Computed values

We ran transition-state theory on rev-vdW-DF2//r2SCAN+rVV10 (no better than guessing on published processes) on the initial uptake of bis(cyclopentadienyl)dihydridomolybdenum with no inhibitor on bare (001) face of TiSi2 in the C54 structure versus a-SiO2 with an areal OH density of 4.1 nm⁻² (precursor pressure of 10 Pa) (remark: this method missed its lab check on sticking probabilities; first steps on ideal surfaces, not a film's selectivity; one patch of a glass that a learned potential made; the slab has a lower form; this approach missed its lab check on selectivity; uptake on SiO2 may be too high; uptake on TiSi2(001) may be too high) and found that its log10(rate on TiSi2(001) / rate on SiO2) at 350 °C is 6.5.